an N vacancy near the interface of amorphous Al2O3 on amorphous Si3N4, 3.1 Å into the amorphous Si3N4 from interface 2, at a site bonded to 3 Si by HSE06 (remark: one site in one model; a metastable level; this method missed its lab check; includes rebonding) => energy of the vertical -1 → 0 charge transition level measured from the valence band edge of amorphous Si3N4 0.40 eV, relaxation energy after the vertical transition from charge -1 to 0 1.86 eV, total mass-weighted displacement, 0/-1 8.7 amu^½ Å